Calculated properties

Compound	Space group	Method	Result
PtGe4	No. 68	DFT-r2SCAN	ΔE_f 0.0 eV/atom
InHf4N3	No. 194	DFT (LDA)	magnetization M 0.0 μB/atom